{"compound": "one Na adatom on free-standing 1L 1H-MoS₂ with one substitutional Re (Re_Mo)", "system": "at the top of the penetration barrier", "method": "r2SCAN+rVV10", "shortest Na-Mo distance [Å]": 2.80, "deformation energy of the sheet [eV]": 6.79}